First-principles data

Task: estimate the PBEsol on HSE06 geometries result for F on O's site next to F on O's site in HfO2 (Pca21) (charge +1, spin 1/2, on the O site with 3 Hf at a mean 2.10 Å and the O site with 3 Hf at a mean 2.10 Å, about C1 symmetry, nucleus: Hf with 7 O at 2.07 to 2.25 Å, 3.18 Å from the atom with the most spin) (remark: this charge is never the stable one; the electron may be partly the host's own).
Answer: Voronoi spin population of the atom 0.197 electrons

Q: What does r²SCAN on HSE06 geometries give for Cu on Si's site in 3C-SiC (F-43m) (3C polytype, charge 0, spin 3/2, about Td symmetry, nucleus: Si with 4 C at 1.88 to 1.89 Å, 5.34 Å from the atom with the most spin, mean of 12 alike)?
A: The Voronoi spin population of the atom is -0.001 electrons.